First-principles data

Au$_3$Sb$_2$(11-20) surface [R-3m, #166], 4.0 Å film
functional: r²SCAN
mean nearest-neighbor separation: 2.655 Å
vertical distance between the film's topmost and bottommost nuclei: 2.825 Å
minimum interatomic distance: 2.640 Å